optB88-vdW gives Ni₂Pt₃Ru (space group P3m1) (same cell size and shape as RuCo₃Ni₂) a density of states within about 0.2 eV of the Fermi level of 1.338 states/eV per atom, a spin polarisation near the Fermi level of -30.78 % and a largest spin moment on one atom of 0.503 μB.
r2SCAN+rVV10 predicts that Ni₃V₂ (space group I4/mmm) has a density of states within about 0.2 eV of the Fermi level of 0.965 states/eV per atom.
LDA predicts that AlPt₂Mg (space group P4/mmm) (same cell size and shape as MgAu₂Al) has a density of states within about 0.2 eV of the Fermi level of 0.448 states/eV per atom and a mean Fermi velocity of 7.117 10⁵ m/s.
LDA predicts that MoRu2Ni (space group P4/mmm) has a density of states within about 0.2 eV of the Fermi level of 0.685 states/eV per atom and a mean Fermi velocity of 4.570 10⁵ m/s.
r2SCAN+rVV10 predicts that Ga₂Zn₂LaSr (space group P-3m1) has a density of states within about 0.2 eV of the Fermi level of 0.458 states/eV per atom.
HSE06 predicts that CuPdSi₂ (space group P4/mmm) has a density of states within about 0.2 eV of the Fermi level of 0.317 states/eV per atom.
r2SCAN predicts that AgCuBr6 (space group R-3) has a density of states within about 0.2 eV of the Fermi level of 1.013 states/eV per atom.
AM05 gives GaAl₅ (space group Cmmm) a density of states within about 0.2 eV of the Fermi level of 0.412 states/eV per atom.
BLYP predicts that ZnNi₂Sc₃ (space group P4/mmm) ((100) plane strained biaxially by -2.4%) has a density of states within about 0.2 eV of the Fermi level of 0.683 states/eV per atom, an energy relative to the unstrained cell of 8.758 meV/atom and a mean in-plane stress, positive in tension of -3.190 GPa.
HISS predicts that Mo₂ZrHfGe₂ (space group I4mm) has a density of states within about 0.2 eV of the Fermi level of 0.391 states/eV per atom.
r2SCAN predicts that AgAuSc (space group I4mm) has a density of states within about 0.2 eV of the Fermi level of 0.350 states/eV per atom, a mean Fermi velocity of 5.715 10⁵ m/s, a Drude plasma energy (mean over directions) of 4.476 eV, a Drude plasma energy (in the basal plane) of 4.665 eV, a Drude plasma energy (along c) of 4.072 eV and a resistivity times mean free path, ρλ (mean over directions) of 16.59 10⁻¹⁶ Ω m².
HSE06 gives Lu₂LaNO₂ (space group P-3m1) a density of states within about 0.2 eV of the Fermi level of 0.103 states/eV per atom.